{"formula": "trigonal VSc2N3", "sg": "P-3m1, trigonal", "xc": "PBE", "min. optical phonon freq. at Γ (imag. as negative) [cm⁻¹]": 157.7}
{"formula": "hexagonal ZrN", "sg": "P6_3/mmc, hexagonal", "case": "C_N, doped at 1 in 18, biaxially strained by +0.8% in the (0001) plane", "xc": "optB88-vdW", "remark": "doubtful: it includes the strain energy of another functional's geometry", "substitution energy E_sub [eV]": 2.10}
{"formula": "BeBr2", "sg": "Ibam", "case": "B substituting for Be, 25% B", "xc": "HSE06@PBE", "net spin magnetic moment per cell [μB]": 1, "largest local spin magnetic moment μ_spin [μB]": 0.149}
{"formula": "zinc-blende AlP", "sg": "F-43m", "case": "neutral P vacancy, 54-atom cell", "xc": "HSE06", "calculated largest E_g near the Fermi energy [eV]": 1.412, "calculated E_gap (HOMO-LUMO) [eV]": 0.000, "largest local spin magnetic moment μ_spin [μB]": 0.045, "measured": "undoped AlP (zincblende, F-43m): band gap = 2.41 eV (300 K, indirect)"}
{"formula": "rhombohedral TaCu3TeSe3", "sg": "R3m, rhombohedral", "xc": "PET-OMat-S+D3(BJ) (machine-learned potential)", "bulk elastic modulus [GPa]": 38}
{"formula": "InAl2As3", "sg": "Imm2", "xc": "SCAN", "remark": "doubtful: it includes the strain energy of another functional's geometry", "formation energy [eV/atom]": -0.50}
{"formula": "trigonal VSe2", "sg": "P-3m1, trigonal", "case": "isolated sheet, layer count 3", "xc": "PBE+D3(BJ)", "remark": "not the ground state", "DOS within ~0.2 eV of E_F [states/eV per atom]": 0.703, "spin polarization near the Fermi level [%]": -2.80, "largest local spin magnetic moment μ_spin [μB]": 0.390}
{"formula": "marcasite FeS2", "sg": "Pnnm, orthorhombic", "case": "V_S^0, supercell of 24 atoms, under iron-rich conditions", "xc": "WC", "remark": "doubtful: it includes the strain energy of another functional's geometry", "E_f [eV]": 2.64}
{"formula": "tetragonal Ti4CN", "sg": "I-4m2, tetragonal", "xc": "PET-OMat-S (machine-learned potential)", "average volume per atom [Å³ per atom]": 13.1}
{"formula": "trigonal RuRe (10-10) surface", "sg": "P-3m1, trigonal", "case": "7.1 Å slab", "xc": "LDA", "remark": "doubtful: it includes the strain energy of another functional's geometry", "surface energy γ [J m⁻²]": 3.46}
{"formula": "orthorhombic BiGaNi2", "sg": "Pmc2_1, orthorhombic", "xc": "SevenNet-l3i5 (machine-learned potential)", "bulk elastic modulus [GPa]": 87}
{"formula": "orthorhombic CuAuSb (010) surface", "sg": "Pmm2, orthorhombic", "case": "10.5 Å slab", "xc": "WC", "DOS within ~0.2 eV of E_F [states/eV per atom]": 0.361}
{"formula": "rhombohedral MgGaInO4 (11-20) surface", "sg": "R3m, rhombohedral", "case": "6.7 Å slab", "xc": "PBE0", "electron affinity χ [eV]": 3.34}
{"formula": "monoclinic YCeNa2Se4", "sg": "C2/m, monoclinic", "xc": "PBEsol", "magnetic moment per atom [μB per atom]": 0.12}
{"formula": "monoclinic Sn8AuPd", "sg": "C2, monoclinic", "case": "In_Sn (site 1 of 2), 1 out of 24", "xc": "PBEsol", "substitution energy E_sub [eV]": 0.02}
{"formula": "CaF2-type Al2Pt (111) surface", "case": "6.8 Å slab", "xc": "PBE", "work function φ [eV]": 4.18}
{"formula": "low cristobalite (SiO2)", "case": "(001) face, 5.3 Å slab", "xc": "PBEsol", "surface energy γ [J m⁻²]": 2.09, "measured": "SiO2 (phase not stated): mean surface energy = 0.287 J/m² (surface free energy in vacuo)"}
{"formula": "AgGaTe2", "sg": "I-42d", "case": "Ti substituting for Ga, 1 in 8", "xc": "PBEsol", "substitution energy E_sub [eV]": 0.12}
{"formula": "InGaSTe", "sg": "Pmn21", "case": "(100) surface, 6.1 Å film", "xc": "LDA", "ionization potential (IP) [eV]": 5.05}
{"formula": "zinc-blende SiGe (110) surface", "sg": "F-43m, cubic", "case": "film thickness: 9.8 Å, termination: H", "xc": "WC", "ionization potential (IP) [eV]": 4.49}
{"formula": "triclinic ReMnSb8", "sg": "P1, triclinic", "xc": "MACE-MPA-0 (machine-learned potential)", "average volume per atom [Å³ per atom]": 26.7}
{"formula": "orthorhombic Mo2W3Si10 (001) surface", "sg": "Fmmm, orthorhombic", "case": "11.3 Å slab", "xc": "r2SCAN", "nearest-neighbor distance averaged over all atoms [Å]": 2.539, "separation of the film's two opposite outermost atomic planes [Å]": 9.084, "shortest nearest-neighbor distance [Å]": 2.503}
{"formula": "trigonal MnNb2 (0001) surface", "sg": "P-3m1, trigonal", "case": "11.4 Å slab", "xc": "PBEsol", "remark": "doubtful", "DOS within ~0.2 eV of E_F [states/eV per atom]": 1.018}
{"formula": "TiVO4", "sg": "I-4m2", "case": "(100) surface, 7.5 Å film", "xc": "PBEsol", "DOS within ~0.2 eV of E_F [states/eV per atom]": 0.388, "spin polarization near the Fermi level [%]": 75.38, "largest local spin magnetic moment μ_spin [μB]": 1.046}